DFT results

[HSEsol] PbP2O6 (C2/m, monoclinic): me* = 0.60 m_e
[TASK] Na2RbP (Pmmn, orthorhombic): me* = 0.28 m_e
[PBEsol] TeSO6 (R-3, rhombohedral): me* = 0.51 m_e
[WC] ZrTl2Cl4Br2 (C2/m, monoclinic): me* = 1.75 m_e
[HSE06] In3GaAlAs5 (Cm): me* = 0.05 m_e
[PBEsol] Ca2GeO4 (Pbam): me* = 0.39 m_e
[rMS-RPBEl] ordered Mg1.5Zn0.5OS (C2, monoclinic): me* = 0.27 m_e
[PBEsol] ScLiFr2Br2Cl4 (I4/mmm, tetragonal) (remark: doubtful): me* = 2.41 m_e
[TASK] MgHg2Zn5S8 (P3m1): me* = 0.31 m_e
[PBEsol] TiSi2C3 (Pmm2, orthorhombic) (remark: doubtful): me* = 0.57 m_e
[r2SCAN-L] HfV3S6 (R-3): me* = 1.57 m_e
[PBEsol] Na2CdZn3AlGaS8 (P1): me* = 0.21 m_e
[WC] AuCaBaAs (F-43m, cubic): me* = 0.11 m_e
[r2SCAN] ordered SnS1.75Se0.25 (R3m, rhombohedral): me* = 0.41 m_e
[r2SCAN] ordered MgSn0.5Si0.5As2 (I-4, tetragonal): me* = 0.14 m_e
[r2SCAN] BiAsTa2O8 (P-1) (remark: doubtful): me* = 1.54 m_e
[PBEsol] CsRbLi3I5 (Cm): me* = 0.30 m_e
[TASK] AuMgRbSe2 (P2/c, monoclinic): me* = 0.44 m_e
[r2SCAN] Pb2SnF8 (C2/m): me* = 0.89 m_e
[AM05] Cd3SnTe4 (I-42m, tetragonal): me* = 0.25 m_e
[r2SCAN+D3(BJ)] HfZrTiS6 (P312): me* = 0.71 m_e
[PBEsol] YAg2GaS4 (I-4): me* = 0.29 m_e
[vdW-DF3-opt1] InSeI (C2/m, monoclinic) (remark: doubtful: it relaxed to a cell whose proportions differ from the given one's by over 8%): me* = 0.14 m_e
[PBEsol] ordered KCd0.5Zn0.5F3 (Fm-3m, cubic): me* = 0.45 m_e